First-principles data

With LDA (VWN)+SOC, we obtain for tantalum diarsenide in I4/mmm, No. 139 (remark: doubtful) a mean Fermi speed of 8.644 10⁵ m/s.